Calculated properties

[GGA-PBEsol] Sr7Bi16HgO48 (space group P-31m): calculated band gap = 1.0 eV
[r2SCAN0] Ca25Mg7O32 (space group Fmmm, orthorhombic): calculated band gap = 6.7 eV
[DD-RSH-CAM with spin-orbit coupling] SrZrO3 (space group R3m, rhombohedral): calculated band gap = 6.2 eV
[HSE] RbCuSe4 (space group P2_12_12_1, orthorhombic): calculated band gap = 1.9 eV
[HSE] Ag2ZnGeTe2Se2 (space group P1, triclinic): calculated band gap = 1.1 eV
[DD-r2SCANH with spin-orbit coupling] ZnBeO2 (space group Pna2_1, orthorhombic): calculated band gap = 6.2 eV
[HSE] Al72AsO72N23 (space group P3m1, trigonal): calculated band gap = 4.0 eV
[r2SCANh] Sr16TiGe15O48 (space group Fm-3m, cubic): calculated band gap = 2.4 eV
[an optimally tuned hybrid with spin-orbit coupling] Cu2InBS4 (space group I-4): calculated band gap = 2.6 eV
[r²SCAN] Cu2BeSiTe4 (space group I-4, tetragonal): calculated band gap = 0.8 eV
[QSGW] AgZnGaTe3 (space group Cm, monoclinic): calculated band gap = 1.4 eV
[HSEsol] InAl2Sb3 (space group Cc, monoclinic): calculated band gap = 1.6 eV